Relaxed structures from a DFT study of N on B's site at the perfect screw dislocation in BN (F-43m)

They can include metastable forms and reference structures, such as a clean host or a free molecule. Learned potentials proposed many of the starting structures, and made any amorphous part.

The defect in the perfect supercell (B287N289, charge -2), relaxed in r2SCAN:
576
Lattice="13.2641 -12.5055 0 13.2641 12.5055 0 0 0 10.2107" pbc="T T T"
N 13.263 -10.937 0.003
B 14.732 -10.422 0.001
N 14.734 -8.858 -0.001
N 10.317 -8.841 0.003
B 11.789 -8.329 0.001
N 7.368 -6.762 0.003
N 11.789 -6.766 0
B 8.841 -6.245 0.002
N 8.841 -4.683 0.001
B 5.891 -4.164 0.002
B 10.316 -4.164 -0.001
N 5.893 -2.603 0.002
N 10.317 -2.604 -0.001
N 23.583 -2.596 0.018
B 2.939 -2.085 0.003
B 7.367 -2.081 0.001
N 2.943 -0.522 0.002
N 7.368 -0.522 0
N 11.794 -0.524 -0.001
N 25.059 -0.511 0.008
N 20.616 -0.439 0.041
B 4.416 0 0.001
B 8.844 0.001 0
B 13.27 -0.002 -0.001
B 22.109 0.03 0.005
B 26.52 -0.001 0.005
N 4.417 1.559 -0.001
N 8.845 1.557 0
N 13.269 1.559 0.001
N 17.689 1.569 0.003
N 22.11 1.597 0.009
B 10.321 2.083 0.001
B 14.744 2.082 0.001
B 19.163 2.098 0.005
B 23.582 2.1 0.004
N 10.323 3.635 0.004
N 14.742 3.645 0.003
N 19.158 3.663 0.005
B 7.376 4.171 0
B 11.791 4.168 0.004
B 16.214 4.169 0.003
B 20.632 4.18 0.004
N 11.794 5.725 0.006
N 16.213 5.733 0.004
B 8.861 6.294 0.021
B 13.258 6.252 0.006
B 17.683 6.257 0.003
N 13.265 7.812 0.007
N 17.684 7.82 0.003
B 10.274 8.316 0.028
B 14.729 8.335 0.005
N 14.734 9.899 0.005
B 11.771 10.417 0.011
N 8.952 7.737 0.172
B 21.421 -4.19 1.245
B 12.523 -10.419 1.278
N 12.525 -8.852 1.277
N 16.945 -8.862 1.274
B 9.578 -8.327 1.279
B 13.998 -8.336 1.275
N 9.578 -6.763 1.278
N 13.998 -6.773 1.274
N 18.421 -6.781 1.269
B 15.476 -6.254 1.27
B 6.63 -6.245 1.279
B 11.052 -6.247 1.276
N 6.63 -4.683 1.278
N 11.052 -4.685 1.275
N 15.476 -4.692 1.268
N 19.911 -4.7 1.255
B 8.104 -4.163 1.277
B 12.529 -4.167 1.273
B 16.962 -4.174 1.26
N 3.682 -2.604 1.279
N 8.105 -2.603 1.277
N 12.529 -2.606 1.274
N 16.957 -2.609 1.268
N 21.386 -2.596 1.282
B 5.154 -2.082 1.278
B 9.58 -2.082 1.276
B 14.008 -2.087 1.272
B 18.447 -2.094 1.259
B 22.842 -2.088 1.275
N 0.737 -0.52 1.281
N 5.156 -0.522 1.277
N 9.581 -0.523 1.276
N 14.005 -0.524 1.275
N 18.426 -0.517 1.277
N 22.847 -0.505 1.284
B 2.204 -0.001 1.279
B 6.63 0.001 1.276
B 11.058 -0.002 1.276
B 15.484 -0.004 1.274
B 19.899 0.03 1.287
B 24.313 0.002 1.279
N 2.208 1.563 1.277
N 6.631 1.558 1.276
N 11.059 1.556 1.277
N 15.48 1.562 1.277
N 19.891 1.596 1.292
N 24.318 1.574 1.28
B 3.681 2.084 1.275
B 8.108 2.084 1.276
B 12.532 2.082 1.277
B 16.955 2.084 1.278
B 21.37 2.101 1.283
N 8.11 3.636 1.277
N 12.534 3.641 1.28
N 16.951 3.651 1.28
N 21.369 3.666 1.282
B 5.16 4.168 1.271
B 9.591 4.161 1.288
B 14.004 4.167 1.28
B 18.423 4.176 1.281
N 9.601 5.688 1.303
N 14.005 5.728 1.282
N 18.421 5.74 1.28
B 6.646 6.253 1.258
B 11.057 6.25 1.291
B 15.473 6.253 1.281
N 11.097 7.809 1.311
N 15.476 7.816 1.281
B 12.53 8.331 1.294
B 16.944 8.339 1.28
N 12.532 9.9 1.287
B 13.993 10.419 1.282
B 16.21 -8.337 2.549
N 16.209 -6.777 2.547
B 13.263 -6.252 2.55
B 17.691 -6.255 2.541
N 13.263 -4.689 2.548
N 17.689 -4.695 2.538
B 14.743 -4.171 2.545
B 19.18 -4.175 2.528
N 14.742 -2.608 2.547
N 19.169 -2.609 2.544
B 16.225 -2.09 2.545
B 20.651 -2.09 2.544
N 5.895 3.642 2.549
B 7.375 4.168 2.547
N 7.375 5.723 2.546
N 13.262 -10.94 2.555
B 14.733 -10.421 2.553
N 14.734 -8.858 2.552
N 10.315 -8.849 2.555
B 11.787 -8.334 2.553
N 7.367 -6.763 2.556
N 11.788 -6.769 2.552
B 8.841 -6.246 2.554
N 8.841 -4.683 2.553
B 5.892 -4.164 2.555
B 10.316 -4.165 2.552
N 5.893 -2.603 2.554
N 10.317 -2.604 2.552
N 23.588 -2.606 2.564
B 2.942 -2.084 2.556
B 7.367 -2.081 2.553
B 11.794 -2.085 2.551
N 2.945 -0.521 2.555
N 7.368 -0.522 2.553
N 11.794 -0.525 2.551
N 16.216 -0.523 2.551
N 20.636 -0.51 2.56
N 25.055 -0.518 2.559
B 4.417 0.001 2.553
B 8.844 0 2.552
B 13.271 -0.003 2.551
B 17.695 -0.005 2.551
B 22.108 0.002 2.555
B 26.522 -0.002 2.556
N 4.419 1.561 2.552
N 8.846 1.556 2.553
N 13.27 1.558 2.553
N 17.688 1.567 2.556
N 22.107 1.576 2.558
B 5.895 2.085 2.55
B 10.324 2.077 2.556
B 14.744 2.081 2.554
B 19.161 2.097 2.56
B 23.578 2.088 2.556
N 10.328 3.626 2.561
N 14.743 3.645 2.556
N 19.157 3.663 2.56
B 11.797 4.162 2.559
B 16.214 4.169 2.556
B 20.632 4.178 2.557
N 11.805 5.719 2.565
N 16.214 5.733 2.557
B 8.858 6.249 2.554
B 13.268 6.249 2.562
B 17.683 6.258 2.556
N 8.854 7.809 2.588
N 13.281 7.812 2.568
N 17.684 7.82 2.556
B 10.324 8.327 2.562
B 14.738 8.335 2.562
N 14.739 9.9 2.559
B 11.785 10.416 2.559
B 12.522 -10.421 3.831
N 12.524 -8.855 3.829
N 16.945 -8.861 3.826
B 9.577 -8.332 3.831
B 13.997 -8.337 3.828
N 9.577 -6.766 3.83
N 13.997 -6.774 3.825
N 18.421 -6.78 3.82
B 15.475 -6.254 3.822
B 6.63 -6.245 3.832
B 11.051 -6.249 3.828
N 6.63 -4.683 3.831
N 11.051 -4.686 3.827
N 15.472 -4.692 3.819
N 19.898 -4.698 3.811
B 8.104 -4.163 3.83
B 12.528 -4.168 3.825
B 16.955 -4.173 3.816
B 21.384 -4.179 3.823
N 3.683 -2.604 3.833
N 8.105 -2.603 3.829
N 12.529 -2.607 3.826
N 16.953 -2.609 3.822
N 21.375 -2.606 3.833
B 5.154 -2.082 3.831
B 9.58 -2.083 3.828
B 14.008 -2.087 3.825
B 18.438 -2.092 3.825
B 22.845 -2.091 3.834
N 0.735 -0.521 3.833
N 5.156 -0.521 3.83
N 9.582 -0.525 3.828
N 14.005 -0.524 3.827
N 18.427 -0.521 3.829
N 22.845 -0.517 3.835
B 2.205 -0.001 3.831
B 6.631 0.001 3.829
B 11.059 -0.004 3.829
B 15.483 -0.004 3.828
B 19.905 -0.002 3.833
B 24.313 -0.003 3.834
N 2.207 1.562 3.83
N 6.632 1.559 3.827
N 11.06 1.551 3.83
N 15.479 1.561 3.83
N 19.897 1.574 3.834
N 24.316 1.568 3.833
B 3.681 2.084 3.828
B 8.109 2.082 3.827
B 12.534 2.079 3.831
B 16.954 2.083 3.831
B 21.37 2.088 3.833
N 8.11 3.637 3.826
N 12.536 3.638 3.834
N 16.95 3.651 3.832
N 21.369 3.658 3.832
B 5.159 4.168 3.823
B 9.588 4.16 3.829
B 14.006 4.165 3.834
B 18.422 4.177 3.833
N 9.59 5.714 3.833
N 14.009 5.727 3.837
N 18.421 5.741 3.833
B 6.64 6.25 3.816
B 11.06 6.246 3.836
B 15.476 6.252 3.835
N 11.066 7.807 3.843
N 15.479 7.815 3.837
B 12.528 8.331 3.839
B 16.946 8.339 3.834
N 12.53 9.897 3.837
B 13.995 10.418 3.835
N 13.26 -10.942 5.107
B 14.732 -10.423 5.106
N 10.314 -8.85 5.107
N 14.733 -8.86 5.104
B 11.787 -8.335 5.106
B 16.208 -8.339 5.102
N 7.367 -6.764 5.107
N 11.787 -6.77 5.104
N 16.205 -6.778 5.098
B 13.261 -6.252 5.102
B 17.685 -6.256 5.096
B 8.841 -6.246 5.106
N 8.841 -4.684 5.106
N 13.259 -4.69 5.1
N 17.676 -4.696 5.088
B 5.892 -4.164 5.108
B 10.316 -4.165 5.104
B 14.737 -4.171 5.098
B 19.16 -4.183 5.086
N 5.893 -2.603 5.107
N 10.317 -2.605 5.104
N 14.739 -2.608 5.1
N 19.164 -2.611 5.103
N 23.582 -2.609 5.112
B 2.941 -2.085 5.109
B 7.367 -2.082 5.106
B 11.794 -2.085 5.104
B 16.222 -2.089 5.102
B 20.647 -2.091 5.119
N 2.944 -0.522 5.107
N 7.368 -0.523 5.105
N 11.794 -0.526 5.105
N 16.216 -0.523 5.103
N 20.635 -0.514 5.109
N 25.053 -0.521 5.11
B 4.417 0 5.106
B 8.844 -0.002 5.104
B 13.271 -0.004 5.105
B 17.696 -0.004 5.107
B 22.107 -0.002 5.114
B 26.52 -0.003 5.109
N 4.418 1.56 5.104
N 8.846 1.554 5.103
N 13.27 1.557 5.107
N 17.688 1.567 5.106
N 22.107 1.573 5.109
B 5.894 2.083 5.103
B 10.323 2.076 5.104
B 14.744 2.081 5.107
B 19.162 2.093 5.107
B 23.577 2.086 5.109
N 5.893 3.639 5.1
N 10.326 3.628 5.103
N 14.743 3.644 5.109
N 19.158 3.661 5.106
B 7.373 4.162 5.099
B 11.796 4.161 5.108
B 16.214 4.168 5.109
B 20.632 4.177 5.107
N 7.371 5.716 5.094
N 11.799 5.721 5.111
N 16.214 5.733 5.111
B 8.849 6.244 5.098
B 13.265 6.248 5.112
B 17.684 6.257 5.11
N 8.843 7.804 5.082
N 13.266 7.811 5.116
N 17.685 7.82 5.11
B 10.31 8.328 5.11
B 14.733 8.335 5.113
N 14.735 9.898 5.112
B 11.782 10.414 5.113
N 19.875 -4.718 6.338
B 12.522 -10.421 6.384
N 12.523 -8.854 6.382
N 16.942 -8.865 6.378
B 9.578 -8.328 6.383
B 13.996 -8.338 6.38
N 9.578 -6.764 6.382
N 13.994 -6.775 6.378
N 18.413 -6.788 6.371
B 15.47 -6.255 6.375
B 6.63 -6.246 6.384
B 11.052 -6.248 6.381
N 6.63 -4.683 6.384
N 11.051 -4.686 6.38
N 15.461 -4.693 6.369
B 8.104 -4.163 6.382
B 12.528 -4.168 6.378
B 16.94 -4.175 6.369
B 21.355 -4.191 6.371
N 3.681 -2.605 6.385
N 8.105 -2.603 6.382
N 12.528 -2.606 6.379
N 16.948 -2.608 6.375
N 21.379 -2.608 6.387
B 5.153 -2.083 6.384
B 9.58 -2.083 6.381
B 14.007 -2.087 6.379
B 18.439 -2.09 6.391
B 22.834 -2.095 6.397
N 0.733 -0.523 6.385
N 5.155 -0.523 6.382
N 9.581 -0.524 6.381
N 14.005 -0.524 6.381
N 18.425 -0.516 6.381
N 22.844 -0.514 6.389
B 2.203 -0.003 6.384
B 6.63 -0.001 6.381
B 11.058 -0.002 6.382
B 15.484 -0.004 6.382
B 19.903 0.018 6.386
B 24.31 -0.003 6.39
N 2.205 1.56 6.382
N 6.63 1.555 6.379
N 11.059 1.555 6.382
N 15.48 1.561 6.383
N 19.893 1.589 6.377
N 24.316 1.57 6.385
B 3.679 2.081 6.38
B 8.107 2.079 6.378
B 12.532 2.08 6.383
B 16.955 2.083 6.384
B 21.37 2.097 6.385
N 8.108 3.628 6.375
N 12.533 3.64 6.385
N 16.951 3.65 6.385
N 21.369 3.664 6.383
B 5.154 4.162 6.377
B 9.587 4.151 6.375
B 14.004 4.166 6.386
B 18.423 4.175 6.384
N 9.589 5.691 6.367
N 14.005 5.727 6.388
N 18.422 5.739 6.385
B 6.628 6.239 6.364
B 11.05 6.242 6.386
B 15.473 6.252 6.387
N 11.043 7.805 6.391
N 15.474 7.815 6.388
B 12.512 8.331 6.393
B 16.944 8.338 6.386
N 12.521 9.896 6.391
B 13.989 10.416 6.389
N 8.832 7.694 7.542
B 17.676 -6.26 7.647
N 17.65 -4.699 7.627
B 19.165 -4.19 7.629
N 20.623 -0.459 7.639
N 7.361 5.689 7.641
B 8.845 6.204 7.645
N 13.261 -10.94 7.659
B 14.731 -10.424 7.658
N 14.731 -8.86 7.656
N 10.317 -8.842 7.659
B 11.789 -8.33 7.658
B 16.205 -8.342 7.654
N 7.368 -6.762 7.66
N 11.788 -6.767 7.657
N 16.2 -6.783 7.65
B 13.262 -6.251 7.655
B 8.841 -6.245 7.659
N 8.841 -4.683 7.659
N 13.261 -4.689 7.654
B 5.892 -4.164 7.66
B 10.316 -4.165 7.657
B 14.738 -4.171 7.652
N 5.893 -2.603 7.66
N 10.317 -2.604 7.657
N 14.739 -2.608 7.654
N 19.159 -2.608 7.662
N 23.56 -2.611 7.672
B 2.938 -2.086 7.662
B 7.367 -2.082 7.659
B 11.794 -2.084 7.657
B 16.222 -2.09 7.655
B 20.671 -2.083 7.717
N 2.942 -0.524 7.66
N 7.368 -0.523 7.658
N 11.794 -0.524 7.657
N 16.216 -0.522 7.657
N 25.053 -0.517 7.663
B 4.415 -0.002 7.659
B 8.844 0 7.658
B 13.271 -0.003 7.658
B 17.698 -0.003 7.66
B 22.108 0.022 7.668
B 26.518 -0.004 7.661
N 4.415 1.556 7.657
N 8.845 1.556 7.657
N 13.269 1.559 7.659
N 17.689 1.568 7.66
N 22.11 1.593 7.659
B 5.891 2.079 7.655
B 10.32 2.082 7.659
B 14.744 2.082 7.66
B 19.163 2.096 7.66
B 23.581 2.098 7.662
N 5.888 3.629 7.652
N 10.321 3.635 7.659
N 14.742 3.645 7.661
N 19.159 3.662 7.66
B 7.367 4.153 7.65
B 11.791 4.166 7.661
B 16.214 4.169 7.662
B 20.633 4.179 7.66
N 11.793 5.722 7.662
N 16.213 5.733 7.662
B 13.258 6.25 7.664
B 17.683 6.257 7.662
N 13.259 7.811 7.666
N 17.684 7.819 7.662
B 10.274 8.319 7.687
B 14.727 8.335 7.665
N 14.732 9.898 7.663
B 11.765 10.412 7.671
N 21.086 -4.139 8.463
B 12.527 -10.409 8.937
N 16.937 -8.872 8.931
N 12.529 -8.846 8.935
B 9.579 -8.326 8.936
B 13.998 -8.334 8.933
N 9.578 -6.762 8.935
N 13.997 -6.772 8.932
N 18.399 -6.813 8.924
B 15.473 -6.254 8.929
B 6.63 -6.245 8.937
B 11.052 -6.247 8.934
N 19.787 -4.817 8.86
N 6.63 -4.683 8.936
N 11.052 -4.685 8.933
N 15.469 -4.693 8.928
B 8.104 -4.163 8.935
B 12.528 -4.167 8.932
B 16.954 -4.174 8.917
N 3.681 -2.605 8.937
N 8.105 -2.602 8.935
N 12.528 -2.606 8.932
N 16.95 -2.609 8.929
B 5.153 -2.083 8.936
B 9.58 -2.082 8.934
B 14.007 -2.087 8.931
B 18.444 -2.094 8.928
N 0.732 -0.523 8.938
N 5.155 -0.523 8.935
N 9.581 -0.523 8.934
N 14.005 -0.524 8.933
N 18.428 -0.515 8.935
N 22.889 -0.438 8.941
B 2.201 -0.003 8.937
B 6.63 0.001 8.934
B 11.057 -0.001 8.934
B 15.484 -0.004 8.934
B 19.907 0.021 8.94
B 24.323 0.031 8.94
N 2.204 1.559 8.935
N 6.63 1.557 8.933
N 11.058 1.557 8.935
N 15.48 1.562 8.936
N 19.895 1.592 8.938
N 24.331 1.595 8.938
B 3.676 2.078 8.933
B 8.107 2.084 8.934
B 12.532 2.082 8.936
B 16.955 2.084 8.937
B 21.371 2.101 8.938
N 8.107 3.635 8.932
N 12.532 3.642 8.937
N 16.951 3.651 8.938
N 21.37 3.667 8.937
B 5.146 4.152 8.93
B 9.582 4.17 8.94
B 14.002 4.167 8.938
B 18.423 4.176 8.938
N 9.583 5.715 8.936
N 14.003 5.728 8.939
N 18.422 5.74 8.938
B 6.618 6.201 8.923
B 11.04 6.253 8.941
B 15.471 6.253 8.939
N 11.04 7.805 8.944
N 15.473 7.815 8.939
B 12.504 8.331 8.945
B 16.943 8.338 8.938
N 12.519 9.897 8.943
B 13.986 10.417 8.94
N 21.403 -2.224 8.985
B 22.815 -2.036 8.967
B 16.208 -8.34 10.208
N 16.206 -6.779 10.206
B 13.264 -6.25 10.208
B 17.688 -6.261 10.199
N 13.262 -4.688 10.208
N 17.691 -4.699 10.193
B 14.742 -4.17 10.205
B 19.202 -4.188 10.18
N 14.74 -2.607 10.207
N 19.18 -2.612 10.193
B 11.794 -2.084 10.209
B 16.224 -2.09 10.204
B 20.678 -2.036 10.199
N 16.217 -0.523 10.209
B 17.698 -0.003 10.209
B 5.894 2.084 10.209
N 5.892 3.637 10.208
N 7.371 5.717 10.207
